Simulation summary

Task: estimate the r2SCAN+rVV10 result for C13H8Cl4N2 (P-1).
Answer: calculated band gap 3.1 eV